[DFT (r2SCAN)] Ca2MgO3 [P-3m1], (10-11) surface, ending in half a plane of O over Ca, O and Mg: filled surface states above valence top = 0.23 eV, empty surface states below conduction bottom = 1.30 eV, tensile surface stress averaged over directions = 1.0 N/m